## Hf3TiN4 (Pmm2), -1.5% [001] uniaxial strain
DFT-r2SCAN results
unit-cell parameter a: 3.106 Å
lattice parameter b: 5.364 Å
cell parameter along the c axis: 5.268 Å
calculated density: 12.10 g/cc
avg. NN distance rNN: 2.203 Å
min. Ti–1NN distance: 2.190 Å

## Mn2Co3Ni3 (P-4m2), -1% [001] uniaxial strain
MEAM (force field) results
energy relative to the unstrained structure: 0.496 meV per atom
stress along the uniaxial loading direction (positive for tension): -1.409 GPa

## Co4SiGe3 (R3), biaxial ε∥ = +2%, (0001) plane
PET-OMat-S (machine-learned potential) results
energy relative to the unstrained structure: 9.229 meV per atom
mean biaxial stress (tension positive): 5.947 GPa

## VWS2Se2, 2D sheet, same cell size and shape as NbWS2Se2
PBE+rVV10L results
work function: 5.6 eV